{"formula": "the gas-phase dissociative ionization e⁻ + BeBr → Be + Br⁺ + 2 e⁻", "xc": "CCSD(T)//ωB97X-D3(BJ)", "remark": "not checked against measurements", "thermochemical onset at 0 K [eV]": 14.74}